DFT results

Calculations on an O atom (bonded to 1 In and 2 Ga at 1.85 to 2.17 Å) in amorphous In-Ga oxide (In:Ga = 1:2) (defect-free, quenched sample 1) with LAK on r2SCAN geometries (remark: such values missed their lab check; a learned potential made the glass) yield a quadrupole coupling C_Q of ¹⁷O of 5.75 MHz. Calculations on an O atom (bonded to 2 In, 1 Ga and 1 Zn at 1.92 to 2.23 Å) in amorphous In-Ga-Zn-O (In:Ga:Zn = 2:1:2) (quenched, defect-free, sample ID 3) with HSE06 on r2SCAN geometries (remark: such values missed their lab check; a learned potential made the glass; the sign means little, as η is near 1) yield a quadrupole coupling C_Q of ¹⁷O of -2.00 MHz. With DFT-r2SCAN, we obtain for an O atom (bonded to 1 In, 1 Ga and 2 Zn; 3.37 Å from the defect) at an O vacancy holding one H (charge +1; as H on metal; the missing O was bonded to 1 In and 2 Ga; nearest metals Ga at 1.8 Å, In at 2.1 Å, Ga at 2.8 Å, Ga at 3.2 Å and Ga at 3.2 Å) in amorphous In-Ga-Zn-O (In:Ga:Zn = 1:3:2) (remark: such values missed their lab check; a learned potential made the glass) a quadrupole coupling C_Q of ¹⁷O of -2.93 MHz and a field-gradient asymmetry η of 0.65. Calculations on an O atom (bonded to 2 In and 1 Ga; 2.63 Å from the defect) at interstitial H (charge -1; as H on metal; nearest metals In at 1.8 Å, In at 2.0 Å, Ga at 2.1 Å, In at 2.6 Å and In at 3.5 Å) in amorphous In-Ga-Zn-O (In:Ga:Zn = 4:2:3) with HSE06 on r2SCAN geometries (remark: such values missed their lab check; a learned potential made the glass; usually not the lowest form at this charge) yield a quadrupole coupling C_Q of ¹⁷O of 5.70 MHz. With DFT-r2SCAN, we obtain for an O atom (bonded to 2 In and 2 Zn at 2.02 to 2.32 Å) in low-density amorphous InGaZnO4 (5.53 g/cm³) (quenched, defect-free, sample ID 7) (remark: such values missed their lab check; a learned potential made the glass) a quadrupole coupling C_Q of ¹⁷O of -2.81 MHz and a field-gradient asymmetry η of 0.86. With LAK on r2SCAN geometries, we obtain for an O atom (bonded to 1 In and 2 Ga at 1.80 to 2.09 Å) in amorphous In-Ga oxide (In:Ga = 1:1) (defect-free, quenched sample 1) (remark: such values missed their lab check; a learned potential made the glass) a quadrupole coupling C_Q of ¹⁷O of 2.76 MHz. Calculations on an O atom (bonded to 3 In; 3.89 Å from the defect) at interstitial H (charge -1; as a hydroxyl; nearest metals In at 2.5 Å, In at 2.7 Å, In at 2.7 Å, In at 2.7 Å and In at 2.8 Å) in non-crystalline In-Ga oxide of metal composition In:Ga = 3:1 with DFT-r2SCAN (remark: such values missed their lab check; a learned potential made the glass; it may ionize in a larger cell; metals trap two of the electrons, and in HSE06 such forms are almost never as stable as charge +1) yield a quadrupole coupling C_Q of ¹⁷O of 3.63 MHz and a field-gradient asymmetry η of 0.64. With LAK on r2SCAN geometries, we obtain for an O atom (bonded to 1 In and 3 Zn at 1.94 to 2.12 Å) (the 2nd highest in coupling of 3 such) in amorphous In-Zn oxide (In:Zn = 1:2) (defect-free, quenched sample 1) (remark: such values missed their lab check; a learned potential made the glass; the sign means little, as η is near 1) a quadrupole coupling C_Q of ¹⁷O of 1.68 MHz. Calculations on an O atom (bonded to 3 In and 1 Zn; 3.75 Å from the defect) at an O vacancy (charge 0; the missing O was bonded to 1 In and 3 Zn; nearest metals Zn at 1.7 Å, In at 1.9 Å, Zn at 2.1 Å, Zn at 2.4 Å and Zn at 3.2 Å) in non-crystalline In-Zn oxide of metal composition In:Zn = 1:3 with LAK on r2SCAN geometries (remark: such values missed their lab check; a learned potential made the glass; it may ionize in a larger cell; the sign means little, as η is near 1) yield a quadrupole coupling C_Q of ¹⁷O of -1.89 MHz. Calculations on an O atom (of a hydroxyl; neighbours Ga at 1.87 Å (which has 4 O), Ga at 1.92 Å (5 O); H at 1.004 Å; 1.0 Å from the defect) at an O vacancy holding two H (charge +2; as one H on metal and a hydroxyl; the missing O was bonded to 2 Ga and 1 Zn; nearest metals Ga at 1.8 Å, Ga at 1.9 Å, Zn at 2.1 Å, Ga at 2.5 Å and Ga at 3.7 Å) in amorphous In-Ga-Zn oxide (In:Ga:Zn = 2:1:1) with DFT-r2SCAN (remark: such values missed their lab check; a learned potential made the glass) yield a quadrupole coupling C_Q of ¹⁷O of 6.50 MHz and a field-gradient asymmetry η of 0.60. Calculations on an O atom (bonded to 2 In and 2 Zn; 3.07 Å from the defect) at an O vacancy holding one H (charge -1; as H on metal; the missing O was bonded to 2 In, 1 Ga and 1 Zn; nearest metals Zn at 1.9 Å, Ga at 2.0 Å, In at 2.1 Å, In at 2.4 Å and Ga at 3.4 Å) in amorphous In-Ga-Zn-O (In:Ga:Zn = 3:1:2) with DFT-r2SCAN (remark: such values missed their lab check; a learned potential made the glass; it may ionize in a larger cell; metals trap two of the electrons, and in HSE06 such forms are almost never as stable as charge +1) yield a quadrupole coupling C_Q of ¹⁷O of -2.90 MHz and a field-gradient asymmetry η of 0.63. With DFT-r2SCAN, we obtain for an O atom (bonded to 3 In; 3.74 Å from the defect) at interstitial H (charge -1; as a hydroxyl; nearest metals Ga at 2.5 Å, In at 2.6 Å, In at 2.7 Å, Ga at 2.8 Å and In at 3.1 Å) in amorphous In-Ga-Zn-O (In:Ga:Zn = 4:1:1) (remark: such values missed their lab check; a learned potential made the glass; metals trap two of the electrons, and in HSE06 such forms are almost never as stable as charge +1; includes a lasting rearrangement of the glass) a quadrupole coupling C_Q of ¹⁷O of 6.24 MHz and a field-gradient asymmetry η of 0.74. Calculations on an O atom (bonded to 1 Ga and 3 Zn at 1.89 to 2.17 Å) in amorphous In-Ga-Zn-O (In:Ga:Zn = 1:3:6) (quenched, defect-free, sample ID 3) with HSE06 on r2SCAN geometries (remark: such values missed their lab check; a learned potential made the glass; the sign means little, as η is near 1) yield a quadrupole coupling C_Q of ¹⁷O of -3.08 MHz. Calculations on an O atom (bonded to 2 In, 1 Ga and 1 Zn; 3.94 Å from the defect) at interstitial H (charge -1; as a hydroxyl; nearest metals In at 2.7 Å, In at 2.7 Å, In at 3.0 Å, In at 3.3 Å and In at 3.5 Å) in amorphous In-Ga-Zn-O (In:Ga:Zn = 3:1:1) with HSE06 on r2SCAN geometries (remark: such values missed their lab check; a learned potential made the glass; it may ionize in a larger cell; metals trap two of the electrons, and in HSE06 such forms are almost never as stable as charge +1) yield a quadrupole coupling C_Q of ¹⁷O of 2.43 MHz. Calculations on an O atom (bonded to 2 In and 2 Zn at 1.92 to 2.13 Å) in amorphous In-Ga-Zn oxide (In:Ga:Zn = 2:2:1) (defect-free, quenched sample 1) with HSE06 on r2SCAN geometries (remark: such values missed their lab check; a learned potential made the glass) yield a quadrupole coupling C_Q of ¹⁷O of 1.59 MHz. Calculations on an O atom (bonded to 1 In and 2 Ga; 3.41 Å from the defect) at an O vacancy holding one H (charge -1; as H on metal; the missing O was bonded to 2 Ga and 1 Zn; nearest metals In at 1.8 Å, Zn at 2.1 Å, Ga at 2.7 Å, In at 3.0 Å and Ga at 3.1 Å) in amorphous In-Ga-Zn oxide (In:Ga:Zn = 1:1:2) with HSE06 on r2SCAN geometries (remark: such values missed their lab check; a learned potential made the glass; it may ionize in a larger cell; metals trap two of the electrons, and in HSE06 such forms are almost never as stable as charge +1) yield a quadrupole coupling C_Q of ¹⁷O of -3.52 MHz. With LAK on r2SCAN geometries, we obtain for an O atom (bonded to 3 In and 1 Zn; 3.08 Å from the defect) at an O vacancy (charge 0; the missing O was bonded to 1 In and 3 Zn; nearest metals In at 1.5 Å, Zn at 1.7 Å, Zn at 2.4 Å, Zn at 2.4 Å and In at 3.4 Å) in non-crystalline In-Zn oxide of metal composition In:Zn = 1:1 (remark: such values missed their lab check; a learned potential made the glass) a quadrupole coupling C_Q of ¹⁷O of -0.90 MHz. Calculations on an O atom (bonded to 3 Ga; 3.49 Å from the defect) at an O vacancy (charge +2; the missing O was bonded to 3 Ga; nearest metals Ga at 1.7 Å, Ga at 2.0 Å, Ga at 2.0 Å, Ga at 3.0 Å and Ga at 3.5 Å) in amorphous-phase Ga2O3 with LAK on r2SCAN geometries (remark: such values missed their lab check; a learned potential made the glass; includes a lasting rearrangement of the glass) yield a quadrupole coupling C_Q of ¹⁷O of 5.48 MHz. With HSE06 on r2SCAN geometries, we obtain for an O atom (bonded to 1 In and 2 Ga; to 1 In and 3 Ga without the defect; 3.13 Å from the defect) at interstitial H (charge +1; as a hydroxyl; nearest metals In at 2.7 Å, Ga at 2.9 Å, In at 2.9 Å, Ga at 3.2 Å and Ga at 3.3 Å) in amorphous In-Ga-Zn-O (In:Ga:Zn = 1:2:1) (remark: such values missed their lab check; a learned potential made the glass; includes a lasting rearrangement of the glass) a quadrupole coupling C_Q of ¹⁷O of 5.31 MHz. Calculations on an O atom (bonded to 4 Zn; 3.63 Å from the defect) at interstitial H (charge -1; as a hydroxyl; nearest metals Zn at 2.4 Å, Zn at 2.5 Å, Zn at 2.5 Å, Zn at 2.6 Å and Zn at 2.7 Å) in non-crystalline In-Zn oxide of metal composition In:Zn = 1:5 with DFT-r2SCAN (remark: such values missed their lab check; a learned potential made the glass; metals trap two of the electrons, and in HSE06 such forms are almost never as stable as charge +1; includes a lasting rearrangement of the glass) yield a quadrupole coupling C_Q of ¹⁷O of 1.54 MHz and a field-gradient asymmetry η of 0.84.